DFT results

Task: estimate the rev-vdW-DF2 result for the reaction HI* + O* → OH* + I* on Al-terminated Ni2Al3(10-11).
Answer: I-H distance in the transition state (breaking bond) 1.73 Å, H-O distance in the transition state (forming bond) 1.57 Å, magnitude of the transition state's imaginary frequency (rigid slab) 123 cm-1, net Bader charge on the adsorbate in the transition state -1.78 e and zero-point correction to the forward barrier -0.01 eV